* non-crystalline InGaZnO$_4$, In atom (neighbours O at 2.12, 2.13, 2.16, 2.35 and 2.48 Å; H at 1.88 Å; nearest metal Ga at 3.08 Å; 1.88 Å from the defect) at interstitial H (charge -1; as H on metal; nearest metals In at 1.9 Å, Ga at 2.0 Å, Zn at 2.6 Å, Ga at 3.1 Å and Zn at 3.4 Å): LAK ΔSCF on r2SCAN geometries (remark: not checked against measurements; a learned potential made the glass; usually not the lowest form at this charge; without the cell's charged background, about 0.2 eV higher per unit of positive charge) In 3d binding energy relative to the average for indium in the defect-free film -0.04 eV